Simulation summary

When randomly located carbon interstitial defects (C_i) in CoSi2 (Fm-3m, No. 225) (12.1 per 100 lattice sites, begun on the site that a DFT search chose, begun with parallel moments, atoms at rest, averaged over directions) is calculated with PBEsol + Kubo-Greenwood (remark: not checked against measurements; the interstitials may not be on their most stable site; another site could change it twofold or more; many defects may have changed form on relaxing; some light atoms bonded to each other; not fully relaxed), the residual resistivity of one spin channel alone (spin parallel to the starting moments) is 280 μΩ cm and the residual resistivity of one spin channel alone (spin antiparallel to the starting moments) is 280 μΩ cm.

When disorder due to antisite defects in AlCo (Pm-3m, No. 221) (long-range order 0.00, with 1 for full order and 0 for random, initialized ferromagnetically, frozen ions, averaged over crystal directions) is calculated with PBEsol + Kubo-Greenwood (remark: not checked against measurements; the lattice partly rebuilt itself on relaxing; a cell changed shape, which a film might not allow), the residual resistivity of one spin channel alone (spin parallel to the starting moments) is 240 μΩ cm and the residual resistivity of one spin channel alone (spin antiparallel to the starting moments) is 400 μΩ cm.